Pt in Fm-3m; DFT (PBEsol); elastic constant C44: 74.60 GPa; vs measured: C44 76.5 GPa (fcc)
Au3PdCu4Sn4 in Amm2; DFT (PBE); electronic DOS in a window of about ±0.4 eV centered on the Fermi energy: 0.301 states/eV per atom
ScAsSe2Te, 2D sheet, lattice parameters set to ScSbSe2Te values; DFT (r2SCAN) (remark: doubtful); valence band maximum below the vacuum level: 6.74 eV
Al2AsPO8 in P222, -0.8% equibiaxial strain in (100); PBE+D3(BJ); atomic volume: 14.4 Å3/atom
CoP in P6_3/mmc; DFT (r2SCAN); electronic DOS in a window of about ±0.2 eV centered on the Fermi energy: 0.514 states/eV per atom; average Fermi velocity: 5.460 10⁵ m/s
ScTeCl, 2D sheet, biaxial strain ε∥ = +3%; DFT (PBE); lowest optical phonon frequency at Γ (imaginary shown as negative): 109.7 cm⁻¹
orthorhombic tridymite (SiO2) in C222_1, -0.75% equibiaxial strain in (001); MACE-MPA-0 (machine-learned potential); energy difference ΔE with respect to the unstrained lattice: 0.363 meV per atom; mean in-plane normal stress in the tension-positive convention: -0.503 GPa
Sn3Si5 in C2/c; PET-OMAD-S (machine-learned potential); formation energy from the elements: 0.10 eV per atom